Relaxed structures from a DFT study of the reaction SiH3* → SiH2* + H* (decomposition of an adsorbed fragment; the group's H moves to a surface P atom that is three or more bonds from its site, and its Si atom bonds to a surface In atom that is two bonds from its site) at two bonded surface atoms (In-SiH3 and P-H) on otherwise clean InP(110)

They can include metastable forms and reference structures, such as a clean host or a free molecule. Learned potentials proposed many of the starting structures, and made any amorphous part.

A slab (H16In30P30Si), relaxed in r2SCAN+rVV10 with the first 24 atoms held:
77
Lattice="12.4857 0 0 0 11.7716 0 0 0 27.5" pbc="T T F"
H 0 1.01 6
H 4.162 1.01 6
H 8.324 1.01 6
H 0 6.896 6
H 4.162 6.896 6
H 8.324 6.896 6
H 2.081 3.589 6.261
H 6.243 3.589 6.261
H 10.405 3.589 6.261
H 2.081 9.475 6.261
H 6.243 9.475 6.261
H 10.405 9.475 6.261
In 0 0 7.429
In 4.162 0 7.429
In 8.324 0 7.429
P 2.081 4.414 7.429
P 6.243 4.414 7.429
P 10.405 4.414 7.429
In 0 5.886 7.429
In 4.162 5.886 7.429
In 8.324 5.886 7.429
P 2.081 10.3 7.429
P 6.243 10.3 7.429
P 10.405 10.3 7.429
P 0 1.387 9.536
P 4.164 1.386 9.536
P 8.322 1.395 9.529
In 2.083 2.857 9.461
In 6.241 2.867 9.479
In 10.405 2.864 9.479
P 0 7.287 9.526
P 4.163 7.263 9.547
P 8.322 7.272 9.536
In 2.093 8.75 9.48
In 6.237 8.745 9.475
In 10.396 8.752 9.476
P 2.085 4.323 11.551
P 6.246 4.304 11.591
P 10.403 4.304 11.597
In 4.18 5.794 11.624
In 8.321 5.791 11.591
In 12.478 5.789 11.561
P 2.085 10.183 11.601
P 6.252 10.183 11.589
P 10.388 10.198 11.584
In 4.172 11.662 11.581
In 8.313 11.693 11.584
In 12.483 11.658 11.576
In 2.094 2.805 13.605
P 0.001 7.312 13.627
P 4.185 1.381 13.671
P 8.287 1.419 13.663
P 12.476 1.38 13.664
In 10.39 2.852 13.737
P 4.177 7.218 13.719
P 8.319 7.261 13.687
In 6.221 8.735 13.732
In 10.383 8.759 13.727
In 6.209 2.945 13.783
In 2.14 8.735 13.751
In 12.317 5.465 15.291
In 0.005 11.243 15.308
In 4.178 11.252 15.33
In 8.323 11.284 15.301
In 8.29 5.373 15.368
P 2.128 4.438 15.581
In 4.353 5.882 15.916
P 10.379 4.111 15.995
P 6.225 4.152 16.011
P 2.089 10.024 15.974
P 6.263 10.019 15.961
P 10.398 10.029 15.956
H 1.934 3.556 16.674
Si 3.744 7.109 18.106
H 2.263 7.241 18.185
H 4.352 8.453 18.271
H 4.173 6.26 19.252

A slab (H16In30P30Si), relaxed in r2SCAN+rVV10 with the first 24 atoms held:
77
Lattice="12.4857 0 0 0 11.7716 0 0 0 27.5" pbc="T T F"
H 0 1.01 6
H 4.162 1.01 6
H 8.324 1.01 6
H 0 6.896 6
H 4.162 6.896 6
H 8.324 6.896 6
H 2.081 3.589 6.261
H 6.243 3.589 6.261
H 10.405 3.589 6.261
H 2.081 9.475 6.261
H 6.243 9.475 6.261
H 10.405 9.475 6.261
In 0 0 7.429
In 4.162 0 7.429
In 8.324 0 7.429
P 2.081 4.414 7.429
P 6.243 4.414 7.429
P 10.405 4.414 7.429
In 0 5.886 7.429
In 4.162 5.886 7.429
In 8.324 5.886 7.429
P 2.081 10.3 7.429
P 6.243 10.3 7.429
P 10.405 10.3 7.429
In 2.082 2.85 9.438
P 4.169 1.387 9.531
P 8.324 1.391 9.544
P 12.477 1.395 9.524
In 6.245 2.865 9.475
In 10.402 2.875 9.492
P 8.325 7.267 9.532
In 2.077 8.738 9.471
In 6.248 8.742 9.476
In 10.403 8.741 9.471
P 4.164 7.268 9.551
P 12.481 7.263 9.55
P 2.075 4.31 11.511
In 4.2 11.62 11.541
In 12.441 11.644 11.541
P 6.244 4.331 11.578
P 10.408 4.306 11.619
In 4.151 5.793 11.63
In 8.341 5.794 11.591
In 12.478 5.796 11.636
P 2.072 10.208 11.564
P 6.284 10.169 11.601
P 10.371 10.178 11.585
In 8.328 11.724 11.632
In 2.076 2.667 13.45
P 4.211 1.33 13.627
P 12.417 1.349 13.623
P 8.347 1.481 13.737
In 6.211 2.897 13.692
P 0.02 7.232 13.724
P 4.13 7.253 13.711
P 8.333 7.304 13.66
In 10.456 8.738 13.729
In 2.063 8.756 13.691
In 10.462 2.991 13.846
In 6.205 8.732 13.756
In 4.163 11.227 15.304
In 8.327 11.274 15.306
In 12.477 11.253 15.3
P 2.055 4.167 15.412
In 8.512 5.523 15.412
P 6.132 4.591 15.699
In 0.098 5.83 15.903
In 3.832 5.98 15.925
P 2.072 10.028 15.938
P 6.254 10.025 15.976
P 10.397 10.019 15.959
P 10.517 4.256 16.098
H 2.07 3.328 16.555
H 6.279 3.693 16.788
Si 1.941 6.678 17.622
H 1.946 7.94 18.407
H 2.002 5.555 18.612
